DFT results

r2SCAN with HSE06 band edges gives La on GaN(10-10) (remark: this method failed its lab check) a Schottky barrier to the conduction band of 0.68 eV and a Schottky barrier to the valence band of 2.47 eV.

r2SCAN+rVV10 with HSE06 band edges predicts that C(0001) (P6$_3$/mmc) on top of CuInO$_2$(01$\bar{1}$2) (R$\bar{3}$m) (remark: this method failed a lab check: a barrier's change between two metals on one substrate) has a Schottky barrier to the conduction band of 0.75 eV and a Schottky barrier to the valence band of 0.93 eV.

r2SCAN+rVV10 predicts that I-42d AgAlS2(101) on P4mm BaTiO3(100) has an interfacial work of separation of 1.27 J/m^2, a minimum atom–atom distance between film and substrate of 1.76 angstrom and an interfacial dipole of 1.67 eV.

r2SCAN with HSE06 band edges predicts that AlN(000$\bar{1}$) with a WSi$_2$ overlayer (remark: this method failed its lab check) has a Schottky barrier to the conduction band of 1.82 eV and a Schottky barrier to the valence band of 3.79 eV.

r2SCAN+rVV10 with HSE06 band edges predicts that monolayer arsenene on Sn(101) (remark: this method failed a lab check: a barrier's change between two contacts, against spectra) has a Schottky barrier to the conduction band of 0.681 eV and a Schottky barrier to the valence band of 1.424 eV.

r2SCAN+rVV10 gives the matlockite-structured LaOBr(001)/Sr(111) interface a metal–substrate distance of 2.93 angstrom.

r2SCAN with HSE06 band edges gives Ge(001) with a GdB$_6$ overlayer (remark: this method failed its lab check; 4f levels left out) a Schottky barrier to the conduction band of 0.45 eV and a Schottky barrier to the valence band of 0.20 eV.

HSE06 + SOC gives the SiGe (Ge fraction 0.96875)/AlAsSb (Sb fraction 0.125) heterojunction grown on GaAs(110) (remark: this method failed a lab check: barrier for electrons) a conduction-band offset (AlAs$_{0.875}$Sb$_{0.125}$ minus Si$_{0.03125}$Ge$_{0.96875}$) of -0.063 eV.